Simulation summary

EAM (force field) gives MgTa3Fe8 [R3m] a bulk elastic modulus of 201 GPa.
PET-MAD-S 1.6 (machine-learned potential) gives YZrGe [I4/mmm] an atomic volume of 23.4 Å³ per atom.